Calculated properties

Zn3V2O8 (zinc vanadium oxide) (Cmce) / DFT-r2SCAN / self-trapped electron level depth 1.32 eV / self-trapping energy EST for electrons 0.53 eV
alpha-Bi2O2(SeO3) / r2SCAN+rVV10 / self-trapped electron level depth 2.59 eV / self-trapping energy EST for electrons 0.43 eV / self-trapping energy of a metal- or metalloid-centered electron polaron 0.00 eV
gamma-Ba4Ta2O9 (P6_3/m) / DFT-r2SCAN / self-trapped electron level depth 1.85 eV / self-trapping energy EST for electrons 0.61 eV / Ta-site electron polaron level below the conduction band edge 1.85 eV
Ba5Re3O15I (P63cm) / r2SCAN+rVV10 / self-trapped electron level depth 1.58 eV / self-trapping energy EST for electrons 0.78 eV / Re-site electron polaron level below the conduction band edge 1.58 eV
Sc2MoO6 (scandium molybdenum oxide) (P4_2/mnm) / DFT-r2SCAN / self-trapped electron level depth 1.28 eV / self-trapping energy EST for electrons 0.52 eV
BaHf(BO3)2 (R-3c) / DFT-r2SCAN / self-trapped electron level depth 3.30 eV / self-trapping energy EST for electrons 0.84 eV
BiTiNbO6 (bismuth titanium niobium oxide) (P1) / DFT-r2SCAN / self-trapped electron level depth 0.92 eV / self-trapping energy EST for electrons 0.34 eV / Nb-site electron polaron level below the conduction band edge 0.92 eV
rhombohedral LiNbO3 (R3c) / DFT-r2SCAN / self-trapped electron level depth 0.99 eV / self-trapping energy EST for electrons 0.37 eV / self-trapping energy of a metal- or metalloid-centered electron polaron 0.37 eV
ilmenite-type ZnTiO3 (R-3) / DFT-r2SCAN / self-trapped electron level depth 1.31 eV / self-trapping energy EST for electrons 0.50 eV
SrAs2O6 (P-31m) / DFT-r2SCAN / self-trapped electron level depth 2.08 eV / self-trapping energy EST for electrons 0.39 eV / self-trapping energy of a metal- or metalloid-centered electron polaron 0.39 eV
Ca3Ti2O7 (calcium titanium oxide) (Cmc2_1) / DFT-r2SCAN / self-trapped electron level depth 0.73 eV / self-trapping energy EST for electrons 0.05 eV / Ti-site electron polaron level below the conduction band edge 0.73 eV
3R-YCuO2 / DFT-r2SCAN / self-trapped electron level depth 1.98 eV / self-trapping energy EST for electrons 0.69 eV / Cu-site electron polaron level below the conduction band edge 1.98 eV